Compound & Symmetry & System & Functional & Result \\
\hline
Cs3H2F & Immm & +1.5% biaxial strain in the (001) plane, other dimensions held & PBEsol+D3(BJ) & E_strain 1.505 meV atom⁻¹; ⟨σ∥⟩ (tension positive) 0.570 GPa \\
GeBi4Te7 & P-3m1 & -2.4% uniaxial strain along [11-20], other dimensions held & rVV10 & E_strain 4.663 meV atom⁻¹; uniaxial stress σ (positive in tension) -1.837 GPa \\
SrAl2Te4 & P4/nbm & -2% biaxial strain in the (110) plane & r2SCAN & E_strain 5.795 meV atom⁻¹; ⟨σ∥⟩ (tension positive) -1.418 GPa \\
Y2In2GaN5 & R-3m & -0.75% biaxial strain in the (10-10) plane & r²SCAN+SOC & E_strain 1.281 meV atom⁻¹; ⟨σ∥⟩ (tension positive) -2.221 GPa \\
GeSi2 & I-4m2 & -1.2% uniaxial strain along [001] & PBEsol & E_strain 1.038 meV atom⁻¹; uniaxial stress σ (positive in tension) -1.311 GPa \\
LaSc2Ga3 & P4/mmm & -0.8% biaxial strain in the (001) plane & PET-OMAD-S (machine-learned potential) & E_strain 0.394 meV atom⁻¹; ⟨σ∥⟩ (tension positive) -0.372 GPa \\
HfMo2O8 & P-3m1 & -2.4% biaxial strain in the (0001) plane & r²SCAN+rVV10 & E_strain 5.039 meV atom⁻¹; ⟨σ∥⟩ (tension positive) -2.602 GPa \\
zinc-blende CdS & F-43m & +2.25% shear strain between [001] and [110] & PET-OMat-S (machine-learned potential) & E_strain 1.064 meV atom⁻¹; tangential stress 0.580 GPa \\
Pb3CdTe4 & Pmmm & +2% biaxial strain in the (001) plane, other dimensions held & PBEsol & E_strain 8.304 meV atom⁻¹; ⟨σ∥⟩ (tension positive) 1.986 GPa \\
BiSbTe5 & Cm & -3% uniaxial strain along [010], other dimensions held & PET-MAD-S 1.6+D3(BJ) (machine-learned potential) & E_strain 6.670 meV atom⁻¹; uniaxial stress σ (positive in tension) -1.959 GPa \\
GaTaO4 & Cmmm & +3% uniaxial strain along [010] & r2SCAN & E_strain 6.657 meV atom⁻¹; uniaxial stress σ (positive in tension) 6.342 GPa \\
InGa3PSb3 & P3m1 & -3% uniaxial strain along [1-100], other dimensions held & PET-OMAD-S (machine-learned potential) & E_strain 6.283 meV atom⁻¹; uniaxial stress σ (positive in tension) -2.475 GPa \\